Computed values

At the r²SCAN+rVV10 level, a free-standing (110) film of 6 cation layers cut from tetragonal (P42/nmc) HfO2 (indexed on a 3.6 × 3.6 × 5.2 Å cell, 2×1 cell, bare, held to its symmetry) (remark: this method missed its lab check; keeps its phase only while its symmetry is held) shows a change from the bulk in the spacing between cation layers 1 and 2 (counted from the surface, mean of both faces) of 2.4 %, a change from the bulk in the spacing between cation layers 2 and 3 (counted from the surface, mean of both faces) of 1.2 % and a change from the bulk in the spacing between cation layers 3 and 4 (counted from the surface, mean of both faces) of 0.7 %.
At the r²SCAN+rVV10 level, an isolated slab with 3 metal-atom layers built from bulk Fm-3m ZrO2 in the (110) orientation (bare surfaces, constrained to its original symmetry) (remark: this method missed its lab check; keeps its phase only while its symmetry is held) shows a change from the bulk in the spacing between cation layers 1 and 2 (counted from the surface, mean of both faces) of -9.1 %.
According to r²SCAN+rVV10, a T-phase (P42/nmc) Hf0.5Zr0.5O2 (112) film with 8 layers of metal ions and vacuum on both sides (indexed using lattice parameters 3.6, 3.6 and 5.2 Å, alternating planes of hafnium and zirconium, uptake of 1 H2O per 37 Å² cell on each face) (remark: not checked against measurements; it may have no barrier to the lower form; sensitive to the arrangement of H; only metastable) has a change from the bulk in the spacing between cation layers 1 and 2 (counted from the face with the higher vacuum level) of -8.3 %, a change from the bulk in the spacing between cation layers 2 and 3 (counted from the face with the higher vacuum level) of 3.8 %, a change from the bulk in the spacing between cation layers 3 and 4 (counted from the face with the higher vacuum level) of 0.5 %, a change from the bulk in the spacing between cation layers 4 and 5 (counted from the face with the higher vacuum level) of -1.1 %, a change from the bulk in the spacing between cation layers 5 and 6 (counted from the face with the higher vacuum level) of 0.5 % and a change from the bulk in the spacing between cation layers 6 and 7 (counted from the face with the higher vacuum level) of 2.9 %.